Computed values

KAgZnS₂ in P2/c, no. 13 | DFT (PBEsol) (remark: doubtful: it relaxed to a cell whose proportions differ from the given one's by over 8%) | bulk modulus B 23 GPa
Ca₄TaSbN₆ in C2, no. 5 | DFT (PBEsol) | bulk modulus B 114 GPa
Ca4SeTe3 in Cmmm | SevenNet-l3i5 (machine-learned potential) | bulk modulus B 37 GPa
Hf₃V₃C₂N₄ in P3m1, no. 156 | DFT (PBEsol) | bulk modulus B 283 GPa